intermetallic Ta$_{11}$Mo$_5$ (space group Pm), neutral point defect V$_{\mathrm{Ta}}$ (site 5 of 8), 32-atom cell, Ta-rich; r2SCAN; formation enthalpy 3.0 eV
Sc2BiSe (space group R3m), (11-20) surface, 5.8 Å film; PBEsol; calculated electronic band gap 0.0 eV
CuGaGe (copper gallium germanide) (space group F$\bar{4}$3m), (110) facet, 4.1 Å film; PBEsol; surface energy 0.9 J/m^2
tetragonal rutile VO$_2$; MS-B86bl; electronic DOS in a window of about ±0.4 eV centered on the Fermi energy 0.441 states/eV per atom; near-E$_F$ spin polarization 99.55 %; maximum local spin moment 1.124 μ_B
intermetallic Mg$_4$RhPd$_2$Ag (space group R$\bar{3}$m), neutral point defect V$_{\mathrm{Rh}}$, 32-atom cell; r2SCAN; electronic DOS in a window of about ±0.4 eV centered on the Fermi energy 0.382 states/eV per atom
Cs$_2$OsO$_2$F$_4$ (space group I4/mmm), point defect S$_{\mathrm{O}}$, 1 in 8; r2SCAN; cell length a 6.659 angstrom; unit cell dimension c 8.520 angstrom; average distance from the dopant atom to the nearest neighboring atom 2.157 angstrom; ΔV/V (per-atom volumes) 1.272 %
intermetallic Sc$_3$CoCu$_2$ (space group Cmmm); HSE06 (remark: doubtful: it includes the strain energy of another functional's geometry); heat of formation -0.3 eV/atom
intermetallic RhCu$_3$(100) surface (space group I4/mmm), 3.7 Å film; PET-OMat-S (machine-learned potential); surface energy 1.7 J/m^2